{"compound": "Pt3Pd3GeSi2", "space_group": "P-62m, hexagonal", "method": "PET-OMAD-S (machine-learned potential)", "elastic constant C44 [GPa]": 69.19, "ν (Hill average)": 0.397, "longitudinal wave speed cL in a polycrystal [km/s]": 4.415, "polycrystalline transverse sound velocity [km/s]": 1.824, "elastic-constant Debye temperature TD [K]": 251.7}